Computed values

- NbRh (space group Pmma), Cd substituting for Rh (site 1 of 2), 1 in 12: r²SCAN a 13.74 Å, lattice constant b 2.844 Å, c 4.863 Å, average bond length at the dopant site (12 nearest neighbors) 2.852 Å, per-atom volume change ΔV/V0 1.246 %
- CaNi3Al2 (space group P6/mmm), Zr substituting for Ca, 1 in 6: r²SCAN a 5.198 Å, c 3.762 Å, average bond length at the dopant site (18 nearest neighbors) 3.079 Å, per-atom volume change ΔV/V0 -1.431 %
- K2SiAs2 (space group Ibam), gallium substituting for silicon (GaSi), 1 in 10: r²SCAN a 7.022 Å, lattice constant b 13.33 Å, c 6.366 Å, average bond length at the dopant site (4 nearest neighbors) 2.495 Å, per-atom volume change ΔV/V0 0.537 %
- HfWSi (space group Pnma), Cr substituting for W, 1 in 8: r²SCAN a 6.879 Å, lattice constant b 3.496 Å, c 8.117 Å, average bond length at the dopant site (6 nearest neighbors) 2.568 Å, per-atom volume change ΔV/V0 -1.038 %
- MgTa3Fe8 (space group P3m1): r²SCAN a 4.853 Å, c 7.906 Å
- ScAg2O4 (space group I4_1/a): r²SCAN a 5.744 Å, c 9.811 Å, mass density 6.662 g/cc, mean nearest-neighbour (NN) spacing 2.086 Å, average distance from Sc to its 8 nearest neighbors 2.275 Å
- tetragonal SrTiO3 (space group I4/mcm), molybdenum substituting for strontium (MoSr), 1 in 8: r²SCAN a 5.497 Å, c 7.791 Å, average bond length at the dopant site (12 nearest neighbors) 2.690 Å, per-atom volume change ΔV/V0 -1.230 %
- Pb4MgS3Se2 (space group I4mm): HSE06 a 4.212 Å, c 29.73 Å, mass density 6.974 g/cc, mean nearest-neighbour (NN) spacing 2.740 Å, average S nearest-neighbor distance 2.694 Å
- Ba3MgO (space group Pm-3m), tin substituting for magnesium (SnMg), 1 in 8: r²SCAN a 5.578 Å, average bond length at the dopant site (12 nearest neighbors) 3.868 Å, per-atom volume change ΔV/V0 -0.601 %
- Ni4AuIn (space group F-43m), Zn substituting for Au, 1 in 4: r²SCAN (remark: not the ground state; doubtful) a 6.767 Å, average bond length at the dopant site (16 nearest neighbors) 2.813 Å, per-atom volume change ΔV/V0 -0.636 %
- Ti5Nb3CN7 (space group Cm): r²SCAN a 6.081 Å, lattice constant b 8.649 Å, c 6.116 Å
- Li7TaO6 (space group R3), Ir substituting for Ta, 1 in 4: r²SCAN a 5.514 Å, c 14.50 Å, average bond length at the dopant site (6 nearest neighbors) 1.997 Å, per-atom volume change ΔV/V0 -0.574 %
- K2UO4 (space group I4/mmm): HSE06 a 4.345 Å, c 13.17 Å, mass density 5.079 g/cc, mean nearest-neighbour (NN) spacing 2.209 Å, closest atom–atom distance 1.895 Å; vs measured: a = 4.34, c = 13.1 Å (K2NiF4 type)
- fluorite-type PtIn2, gallium substituting for indium (GaIn), 1 in 16: r²SCAN a 6.378 Å, average bond length at the dopant site (4 nearest neighbors) 2.681 Å, per-atom volume change ΔV/V0 -1.187 %
- KTaO3 (space group Pm-3m), zirconium substituting for tantalum (ZrTa), 1 in 8: r²SCAN a 4.015 Å, average bond length at the dopant site (6 nearest neighbors) 2.077 Å, per-atom volume change ΔV/V0 1.858 %
- La4RuZn2 (space group C2/m), nickel substituting for ruthenium (NiRu), 1 in 4: r²SCAN a 11.78 Å, lattice constant b 5.245 Å, c 7.878 Å, average bond length at the dopant site (8 nearest neighbors) 2.906 Å, per-atom volume change ΔV/V0 -0.556 %
- HfPt3Se8 (space group P-3m1): r2SCAN+D3(BJ) a 3.725 Å, c 22.14 Å
- La4Ni3O8 (space group I4/mmm), cobalt substituting for nickel (CoNi) (site 2 of 2), 1 in 6: r²SCAN a 3.976 Å, c 26.06 Å, average bond length at the dopant site (4 nearest neighbors) 1.983 Å, per-atom volume change ΔV/V0 0.666 %
- PoO2 (space group Fm-3m), antimony substituting for polonium (SbPo), 1 in 16: r²SCAN a 5.442 Å, average bond length at the dopant site (8 nearest neighbors) 2.308 Å, per-atom volume change ΔV/V0 -0.598 %
- La2Ir3CoSi4 (space group P-4m2), zirconium substituting for lanthanum (ZrLa), 1 in 6: r²SCAN a 4.063 Å, c 10.21 Å, average bond length at the dopant site (16 nearest neighbors) 3.157 Å, per-atom volume change ΔV/V0 -2.569 %
- RuN2 (space group Pnnm), cadmium substituting for ruthenium (CdRu), 1 in 8: r²SCAN a 4.049 Å, lattice constant b 4.935 Å, c 2.804 Å, average bond length at the dopant site (6 nearest neighbors) 2.270 Å, per-atom volume change ΔV/V0 3.999 %
- PbHfO3 (space group R3c): r²SCAN a 5.842 Å, c 14.46 Å
- Ba2In2O5 (space group C2/m), magnesium substituting for indium (MgIn), 1 in 8: HSE06 a 11.81 Å, lattice constant b 4.297 Å, c 6.360 Å, average bond length at the dopant site (5 nearest neighbors) 2.064 Å, per-atom volume change ΔV/V0 -1.199 %
- Sc5Rh6Ga (space group Immm): r²SCAN a 4.479 Å, lattice constant b 6.373 Å, c 13.41 Å, mass density 7.915 g/cc, mean nearest-neighbour (NN) spacing 2.705 Å, closest atom–atom distance 2.667 Å